At the DFT-LDA level, a neutral Ti-on-Si antisite in TiGeSi2O8 (space group Immm) (36-atom cell, from the pure elements) (remark: doubtful: it includes the strain energy of another functional's geometry) shows a formation energy of -0.8 eV.
According to PET-OMat-S (machine-learned potential), W3GeSi5 (space group Fmm2, no. 42) has a formation energy of -0.2 eV per atom.